First-principles data

Q: What does harmonic transition-state theory on r²SCAN+rVV10//rev-vdW-DF2 give for the reaction cyclo[CH2CH2CH2CH2CH2CH2CH2CH]* → cyclo[CH2CH2CH2CH2CH2CH2CHCH]* + H* on Al/Cu-terminated θ-CuAl2(101) (remark: the same calculation in rev-vdW-DF2 missed its lab check on barriers)?
A: The log10(kf/s⁻¹) at 200 °C is 2.1, the log10(kf/s⁻¹) at 300 °C is 4.1, the log10(kf/s⁻¹) at 400 °C is 5.5 and the log10(k_rev/s⁻¹) at 300 °C, per site at unit coverages is 6.4.